| formula | space group | case | functional | remark | defect formation energy [eV] |
|---|---|---|---|---|---|
| BaPdSn | P213 | neutral Pd vacancy, 24-atom cell, from the pure elements | hybrid DFT (HSE06) | doubtful: it includes the strain energy of another functional's geometry | 1.68 |
| InAl3P3As | R3m | neutral In vacancy, 32-atom cell, from the pure elements | DFT (PBEsol) | doubtful | 3.76 |
| Al7InP3As5 | Cm, monoclinic | neutral arsenic vacancy (site 3 of 5), 48-atom cell, from the pure elements | r2SCAN+D3(BJ) | doubtful: it includes the strain energy of another functional's geometry | 4.78 |
| TiSnS4 | P3m1 | neutral Sn vacancy (site 2 of 2), 36-atom cell, from the pure elements | PET-OMat-S+D3(BJ) (machine-learned potential) | - | 5.75 |
| ZnHg4Cd3Te8 | Pm, monoclinic | neutral tellurium-on-mercury antisite (site 2 of 4), 32-atom cell, from the pure elements | SCAN+rVV10 | doubtful: it includes the strain energy of another functional's geometry | 1.35 |
| Ga2Os | Fddd, orthorhombic | neutral gallium-on-osmium antisite, 36-atom cell, Ga-rich | hybrid DFT (HSE06) | doubtful: it includes the strain energy of another functional's geometry | 2.97 |
| Sn3TiS6Se2 | P3m1, trigonal | neutral lithium interstitial defect, 36-atom cell, from the pure elements | HSE06+D3(BJ) | doubtful: it includes the strain energy of another functional's geometry | -2.06 |
| Cd7S3SeTe3 | R3m, rhombohedral | neutral cadmium vacancy (site 7 of 7), 42-atom cell, from the pure elements | DFT (PBEsol) | - | 3.33 |
| Sn2Ge5C | Pm, monoclinic | neutral hydrogen interstitial defect, 32-atom cell, from the pure elements | DFT (r2SCAN) | doubtful: a reported test of magnetic order or of stability may not show what is said of it | -0.09 |
| TiHfSe3Te | P21/m, monoclinic | neutral copper interstitial defect, 24-atom cell, from the pure elements | PET-OMat-S (machine-learned potential) | doubtful: it includes the strain energy of another functional's geometry | 0.22 |
| SnCu2AgSe4 | I-42m, tetragonal | neutral selenium vacancy, 32-atom cell, from the pure elements | r2SCAN+rVV10 | doubtful: it includes the strain energy of another functional's geometry | 1.75 |
| Ge4Si9C | Cm, monoclinic | neutral silicon-on-germanium antisite (next to 4 Si), 28-atom cell, from the pure elements | DFT (PBEsol) | - | -0.07 |
| Ga3Rh2Ru | P4/mmm, tetragonal | neutral ruthenium-on-rhodium antisite, 24-atom cell, from the pure elements | hybrid DFT (HSE06) | doubtful: it includes the strain energy of another functional's geometry | 0.92 |
| Sr2B2S5 | P1, triclinic | neutral boron-on-sulfur antisite (site 3 of 5), 36-atom cell, from the pure elements | vdW-DF2 | doubtful: it includes the strain energy of another functional's geometry | 5.18 |
| MgIn5Se8 | I-4m2 | neutral C interstitial, 28-atom cell, from the pure elements | OFR2 | doubtful: it includes the strain energy of another functional's geometry | 3.60 |
| Al5Ag7Y | C2, monoclinic | neutral silver-on-aluminum antisite (site 2 of 3), 26-atom cell, from the pure elements | AM05 | doubtful: it includes the strain energy of another functional's geometry | 0.32 |
| SbVO4 | I41md, tetragonal | neutral vanadium vacancy, 24-atom cell, from the pure elements | DFT (r2SCAN) | - | 6.78 |
| Zn4S2SeTe | P3m1 | neutral Te vacancy (site 1 of 2), 48-atom cell, from the pure elements | DFT (PBEsol) | - | 1.89 |
| WSTe | Cm, monoclinic | neutral sulfur vacancy (site 3 of 4), 24-atom cell, from the pure elements | optB88-vdW | - | 3.62 |
| Al3InMg2O8 | C2/m, monoclinic | neutral aluminum vacancy (6-fold site), 28-atom cell, from the pure elements | hybrid DFT (HSE06) | doubtful: it includes the strain energy of another functional's geometry | 12.95 |
| Cs2TaBr6 | Fm-3m | neutral O interstitial, 36-atom cell, from the pure elements | DFT (r2SCAN) | - | -2.79 |
| Al2NiPd3Zr2 | P3m1, trigonal | neutral aluminum vacancy (next to 3 Ni and 3 Pd), 32-atom cell, from the pure elements | MACE-MPA-0 (machine-learned potential) | - | 2.87 |
| ZnMgCaBa | F-43m, cubic | neutral magnesium-on-calcium antisite, 32-atom cell, from the pure elements | hybrid DFT (HSE06) | doubtful: it includes the strain energy of another functional's geometry | 0.35 |
| Bi3Mg3Ca | R-3, rhombohedral | neutral oxygen interstitial defect, 28-atom cell, from the pure elements | DFT (r2SCAN) | doubtful: it includes the strain energy of another functional's geometry | -3.84 |